DFT results

We ran ωB97M-V//ωB97X-D3(BJ) on gas-phase GeCl<sub>3</sub>(NSi<sub>2</sub>H<sub>6</sub>) fragmentation yielding GeCl<sub>3</sub> and NSi<sub>2</sub>H<sub>6</sub> (remark: not checked against measurements) and found that its bond dissociation energy at 0 K is 3.81 eV.
When the reaction Cl(g) → Cl(surface) on TiN(111), with a full layer of O in the places of the next N, after adsorbing 6.5 Cl per nm² (0.93 nm² cell) is calculated with RPBE//r²SCAN+rVV10 (remark: not checked against measurements; a rebuilt layer, which a real surface needn't reach), the mean reaction energy (from zero up to this coverage) is -2.68 eV.